Compound, Symmetry, Functional, Remark, Magnetization M [Bohr magnetons per atom]
Mn8Ge, I4/mmm, DFT-PBEsol, -, 0.00
OsO3, "Fd-3m, cubic", DFT-r2SCAN, -, 0.00
Ti3Ni4Al2, "P-3m1, trigonal", DFT-r2SCAN, -, 0.00
Pr12Ni6Ge, "Im-3, cubic", DFT-r2SCAN, 4f moments left out, 0.00
Pb4SeS3, "R-3m, rhombohedral", r²SCAN+rVV10, -, 0.00
AgAlS2, "P3m1, trigonal", DFT-r2SCAN, -, 0.00
perovskite GdScO3, -, DFT-HSE06, the magnetic order is undecided, 0.00
alpha-quartz GeO2, -, DFT-HSE06, -, 0.00
α′-Ga2S3, "Cc, monoclinic", DFT-r2SCAN, -, 0.00
Ta3SiN4, "Pm-3m, cubic", DFT-r2SCAN, -, 0.00
BiCu3Se4, "Cm, monoclinic", DFT-HSE06, -, 0.00
Cu2GaAlSe2S2, "C2, monoclinic", B3LYP, -, 0.00
NiRhAs, "P4/nmm, tetragonal", DFT-r2SCAN, -, 0.00
NbSe5, "C2/m, monoclinic", rev-vdW-DF2, -, 0.00
HfCu2, "I4/mmm, tetragonal", DFT-r2SCAN, -, 0.00
HgCdAsBr, "Pmma, orthorhombic", r²SCAN+rVV10, -, 0.00